crystal & space group & case & functional & result \\
\hline
antiperovskite Ba$_3$SnO & No. 221 & - & r²SCAN & E$_{form}$ -1.62 eV/atom \\
Ba$_2$TeO$_5$ (1 0 -1) surface & No. 15 & - & r²SCAN+rVV10 & γ$_{surf}$ 0.82 J/m2 \\
LiMgAlH$_6$ & No. 150 & - & Boltzmann equation in r²SCAN & relative coherence contribution to the lattice thermal conductivity at 300 K (r2SCAN) 3.38 %; ratio of largest to smallest principal lattice thermal conductivity at 300 K from the phonon Boltzmann equation at the r²SCAN level 1.18; r2SCAN BTE phonon thermal conductivity κ$_{ph}$ in the direction of poorest heat conduction at 300 K 10.07 W/(m K); average frequency-normalised phonon broadening at 300 K at the r2SCAN level 1.4 %; average lattice thermal conductivity at 300 K from the Boltzmann transport equation with r2SCAN 10.67 W/(m K) \\
Mg2CdZn2Te5 & I-4m2 & - & Boltzmann equation in r²SCAN+rVV10 & r2SCAN BTE coherent share of κ$_{lat}$ at 300 K 2.10 %; maximum-to-minimum directional phonon thermal conductivity ratio at 300 K from vdW-corrected r²SCAN 1.71; smallest principal value of the lattice thermal conductivity tensor at 300 K from r²SCAN with van der Waals interactions 3.79 W/(m K); mean phonon Γ/ω (r2SCAN+vdW, 300 K) 1.2 %; average lattice thermal conductivity at 300 K from the Boltzmann transport equation with r2SCAN 5.57 W/(m K) \\
wurtzite AlN & P63mc & - & r²SCAN & hydrostatic piezoelectric charge coefficient 0.9 pC/N; minimum principal converse piezoelectric coefficient d with the field along the polar axis -2.1 pC/N; largest shear piezoelectric strain constant 6.0 pC/N; maximum thickness-shear mode (TSM) coupling k² 6.2 % \\
ZnPo & F-43m & - & HSE06 & calculated smallest direct gap 0.54 eV \\
Cu$_4$Se$_5$S & No. 59 & - & r²SCAN & plasma energy ħω_p (r2SCAN) 3.08 eV; 300 K resistivity of 8-nm-wide square nanowires calculated with the r²SCAN functional 79.8 μΩ cm; phonon-limited resistivity at 77 K from the Ziman formula (r2SCAN) 17.39 μΩ cm; τ$_{Drude}$ (300 K, r2SCAN) 6.0 fs; temperature coefficient of the phonon-limited resistivity at 300 K in r2SCAN 0.348 % per K; ratio of the largest to the smallest principal resistivity calculated with r2SCAN 1.54 \\
RbCr$_3$S$_5$ & No. 12 & gap: own, wavelength: 365, period: 100, width: 30, height: 150 & Meep, on r²SCAN & ER of the wire-grid polarizer (WGP) at 365 nm 17.8 dB; wire-grid polarizer transmittance at 365 nm 70 % \\